First-principles data

a-Al2O3 slab with 7.2 surface OH per nm², inhibitor layer of benzenethiol (bound by PhSH + OH* → C6H5S* + H2O), 1.11 nm² cell, 0.9 molecules per nm²
functional: r²SCAN+rVV10
remark: one patch of a glass that a learned potential made; the slab has a lower form
mean interatomic distance of the S-Al bonds to the surface: 2.38 Å
mean Bader charge summed over the atoms of a molecule's largest adsorbed fragment: -0.75 e
change in cell dipole moment relative to the uninhibited surface, positive with the positive end outward: -0.19 e Å